Calculated properties

compound; symmetry; case; functional; remark; c-axis ρe-ph at room temperature [micro-ohm cm]
BaMgAu₂Zn₂; P-3m1, No. 164; in the unit cell of BaMgAu₂Al₂; r2SCAN meta-GGA; doubtful; 204.1